r²SCAN predicts that Mg4Rh2PtAu (space group R-3m) (+0.5% biaxial strain in the (0001) plane) has a lattice constant a of 4.443 Å, a lattice constant c of 21.60 Å, a density of 9.379 g/cm³, a mean distance to the nearest neighbour of 2.675 Å, a shortest distance from Rh to its first shell of neighbours of 2.675 Å and a longest distance from Rh to its first shell of neighbours of 2.740 Å. GGA-PBEsol gives CrIrZn4 (space group C2/m) (remark: not the ground state) a magnetic moment of 0.00 μB per atom. HLE17 predicts that SiCl3 (space group R-3) (-1.6% biaxial strain in the (0001) plane) (remark: doubtful) has a hole mass (harmonic mean over directions) of 3.445 m_e. optB88-vdW gives Pb3C (space group Cmme) a density of states within about 0.2 eV of the Fermi level of 0.432 states/eV per atom. HISS predicts that Pb2CdSeTe2 (space group I4/mmm) has a calculated smallest direct gap of 1.576 eV. WC gives YPdGeSi (space group Cmcm) (+1.5% biaxial strain in the (010) plane, other dimensions held) a density of states within about 0.2 eV of the Fermi level of 0.327 states/eV per atom. DFT-LDA gives a sheet of CoCrS2Br2 (+2% uniaxial strain along a shortest lattice vector) a magnetic moment of 0.50 μB per atom. r²SCAN gives TiNi2Pt (space group P4/mmm) (-3% biaxial strain in the (001) plane) a calculated band gap of 0.00 eV.